Computed values

PBE run on CrNbO4 (I41md), (110) surface, 9.4 Å film finished: magnetic moment = 0.50 μB/atom
PBE+D3(BJ) run on NbWS4 (P-6m2), V substituting for Nb, 1 in 4 finished: substitutional energy = 0.55 eV
PBE+D3(BJ) run on HfTiBrCl7 (P1) finished: formation energy from the elements = -1.78 eV per atom
PBEsol run on BaSn3 (P63/mmc), neutral N interstitial defect (N_i), 24 atoms per supercell finished: DOS within ~0.4 eV of E_F = 0.420 states/eV per atom
r2SCAN run on CrSiTe3 (R-3), sheet, 2 layers finished: electron affinity (EA) = 4.48 eV
rSCAN run on TaGe2 (P6222), (0001) surface, 13.6 Å film (remark: doubtful: it includes the strain energy of another functional's geometry) finished: γ_surf = 1.87 J m⁻²
PET-OMAD-S (machine-learned potential) run on SnPbSi2Ge4 (Fmm2) finished: formation energy from the elements = 0.15 eV per atom
PBE run on TiSi (Cmmm), Zr atom occupying a Ti lattice site (Zr_Ti), substitution level 1/16 finished: substitutional energy = 0.14 eV
r2SCAN run on IrCuAl4 (R-3m), Fe atom occupying an Ir lattice site (Fe_Ir), substitution level 1/4 finished: substitutional energy = 2.84 eV
r²SCAN+D3(BJ) run on SnGeSiN4 (P21/m) finished: average volume per atom = 12.9 Å3/atom
r2SCAN run on TaWN2(100) slab (Pmn21), 4.6-Å-thick slab finished: workfunction = 3.43 eV
HSE06@PBE run on YTlBr4(010) slab (Cmmm), 20.9-Å-thick slab finished: electron affinity (EA) = 2.99 eV
r2SCAN run on MnS (R-3m), neutral S vacancy defect (v_S), Mn-rich environment, 28 atoms per supercell (remark: doubtful: it includes the strain energy of another functional's geometry) finished: defect formation energy = 1.48 eV
PBE run on ZrSeTe (R3m), sheet, 1 layer finished: computed energy gap = 0.31 eV
vdW-DF-cx run on Ga3SeS2 (C2/m) finished: computed energy gap = 1.26 eV
optB86b-vdW run on WMo3S8 (P-6m2), neutral W-on-Mo antisite (site 1 of 2), 48-atom cell, from the pure elements (remark: doubtful: it includes the strain energy of another functional's geometry) finished: defect formation energy = 0.21 eV